* Fe₄PrB₄ in P4₂/n: r2SCAN NN B–B separation 1.75 Å, minimum iron–boron bond distance d_min 2.02 Å, minimum praseodymium–boron bond distance d_min 2.80 Å
* Rh₂NiFe₅ in I4/mmm: r2SCAN NN Fe–Fe separation 2.49 Å, minimum iron–nickel bond distance d_min 2.49 Å, minimum iron–rhodium bond distance d_min 2.56 Å